With PBE0-D3(BJ), we obtain for the gas-phase reaction Mo(OH)5 → Mo(OH)4 + OH (remark: not checked against measurements) a bond dissociation energy at 298 K (as an enthalpy) of 346.2 kJ mol⁻¹ and an entropy change of the reaction at 298 K and 1 bar of 174 J/(mol K). With scalar-relativistic MP2, we obtain for an isolated system of one neutral sodium atom and one neutral vanadium atom (lowest state found, E(AB) − E(A) − E(B)) (remark: not checked against measurements) a pair interaction energy at an interatomic distance of 0.45 Å of 763.8 eV, a pair interaction energy at an interatomic distance of 0.5 Å of 551.9 eV, a pair interaction energy at an interatomic distance of 0.6 Å of 309.2 eV, a pair interaction energy at an interatomic distance of 0.7 Å of 189.9 eV, a pair interaction energy at an interatomic distance of 0.8 Å of 125.7 eV and a pair interaction energy at an interatomic distance of 0.9 Å of 85.97 eV. Calculations on a carbon-on-silicon antisite complexed with a nitrogen dopant on a carbon site (CSi–NC) in 4H-carborundum (4H polytype, charge +1, Cs symmetry, atom: the defect's N, with 3 Si as neighbours) with DFT-r2SCAN yield an Einstein frequency along the stiffest axis (all other atoms fixed) of 752 cm-1, a ν̃_E (intermediate-stiffness axis, all other atoms fixed) of 739 cm-1 and a ν̃_E (softest axis, all other atoms fixed) of 451 cm-1. Calculations on the reaction C4H10O3P* + H2O → BuPO3H2 + OH* at a full inhibitor layer of butylphosphonic acid (bound by BuPO3H2 + OH* → PC4H10O3* + H2O; 3.4 per nm²) on a-SiO2 (4.1 OH/nm²) (supercell area 1.45 nm², p_gas = 10 Pa) with transition-state theory on rev-vdW-DF2//r2SCAN+rVV10 (remark: r2SCAN+rVV10 missed its lab check on layers' densities and losses; one patch of a glass that a learned potential made; the loss may only thin the layer; the saddle covers only part of the step; the slab has a lower form; the top comes before the co-reactant splits) yield a log10(net TOF / s⁻¹) at 150 °C, without competing reactions of -6.5, a log10(net TOF / s⁻¹) at 250 °C, without competing reactions of -5.0, a log10(net TOF / s⁻¹) at 350 °C, without competing reactions of -4.0 and a log10(net TOF / s⁻¹) at 450 °C, without competing reactions of -3.3. Calculations on the formation of MoO2(NH)Cl* and HCl* from MoO2(NH)Cl2* and H* on the (001) facet of β-Mo2N terminated by both molybdenum and nitrogen with r2SCAN+rVV10//rev-vdW-DF2 (remark: the same calculation in rev-vdW-DF2 missed its lab check; only an estimate, as no saddle converged) yield a barrier height from the separately adsorbed reactants of 2.08 eV. With r2SCAN with HSE06 band edges, we obtain for a boron dopant on an oxygen site (BO) in orthorhombic ZrO2 (zirconium oxide) (space group No. 29) (site 4a, local environment Zr: 4, O: 3, mean bond length at the site 2.35 Å) (remark: a further charge may be stable) a highest stable defect charge state of 3 e. With RPBE//rev-vdW-DF2, we obtain for the W(CH3)Br* fragmentation step giving WBr* + CH3* on an W(110) slab an activation barrier relative to the adsorbed reactant of 0.96 eV. Calculations on an O_3≡Si• defect near the interface of SiO2 on the polar faces of 4H-SiC (4.6 Å into the amorphous SiO2 from interface 1, the Si face, (0001), of 4H-SiC against SiO2, total charge 0, reaction: Si-F + H2O → Si-OH + HF) with DFT-r2SCAN (remark: one path at one site in one model; a higher saddle may be missing; only H's modes are counted, with one too many at the saddle; not checked against measurements) yield a forward-barrier shift from zero-point motion with hydrogen of 0.008 eV, a zero-point vibrational energy (ZPVE) correction to the forward barrier height, deuterium case of 0.006 eV, a change in reverse barrier height due to zero-point energy, H case of 0.035 eV, a zero-point contribution to the barrier of the back reaction with deuterium of 0.025 eV, a reaction-energy shift from zero-point motion for ¹H of -0.027 eV and a zero-point vibrational energy (ZPVE) correction to the energy of reaction, deuterium case of -0.019 eV. With r2SCAN+rVV10, we obtain for the band of the twist of CH2 bonded to C and Si (mixed with the rock of CH3 bonded to C; the lower in wavenumber of 2 such; one mode per cell) at the reacting site after the step Si-H* + Si(nPr)Cl3 → Si-Si(nPr)Cl2* + HCl on Si(100)-(2×1)-H phase with all dimers doubly occupied as H–Si–Si–H (slab model with a cell area of 1.2 nm²) (remark: not checked against measurements; this method's intensities are noisy on Si and Ge, and weak ones by twofold or more; the product may have lower forms) a per-cell infrared absorption intensity for light polarized normal to the surface of 5.0 km/mol. Calculations on polar orthorhombic (Pca21) HfO2 with Be on 9.38% of the cation sites and compensating vacancies on 4.69% of the O sites (stress-free, one quasi-random Hf29Be3O61 cell) with DFT-PBEsol (remark: the polar phase is strongly distorted; a more distorted form of the stress-free polar phase is lower) yield an εr^S (static, mean) of 23.0, an εa at fixed strain (static, long axis) of 20.0, a static dielectric constant along b at fixed strain of 23.4 and a static dielectric constant along the polar c axis at fixed strain of 25.6. Calculations on WF6 + (CH3)2NNH2 → W(CH3N(CH3)NH)F5 + HF (protonolysis, gas phase) with ωB97M-V//ωB97X-D3(BJ) (remark: this method missed its lab check on transition metals' reaction enthalpies) yield an enthalpy of reaction at 298 K of -8.5 kJ mol⁻¹, a reaction Gibbs free energy (T = 100 °C, p = 1 bar) of -2.5 kJ mol⁻¹, a reaction Gibbs free energy (T = 200 °C, p = 1 bar) of -0.7 kJ mol⁻¹, a reaction Gibbs free energy (T = 300 °C, p = 1 bar) of 0.9 kJ mol⁻¹ and a reaction Gibbs free energy (T = 400 °C, p = 1 bar) of 2.4 kJ mol⁻¹. With LDA on r2SCAN+rVV10 geometries, we obtain for a metal-ferroelectric-metal stack of (001)-oriented P4mm PbZr0.5Ti0.5O3 and Al(001) electrodes at zero bias (17 cation planes thick, ending in PbO, ordered alloy, fcc Al strained to fit the film, abrupt single-domain model) (remark: not checked against measurements; an electrode reconstructed; a band edge may be pinned at the Fermi level) an out-of-plane internal field E_int in the film (positive if parallel to the polarization) of -1.8 MV/cm.